{"formula": "ZrRhNiIn", "sg": "F-43m", "case": "neutral Rh vacancy, 32-atom cell", "xc": "HSEsol", "density of states N(E) averaged over approximately EF ± 0.4 eV [states/eV per atom]": 0.564}
{"formula": "Nb6VPd", "sg": "I4/mmm, tetragonal", "case": "(100) face, 4.6 Å thick", "xc": "optB88-vdW", "remark": "doubtful: it includes the strain energy of another functional's geometry", "surface formation energy [J/m^2]": 2.19}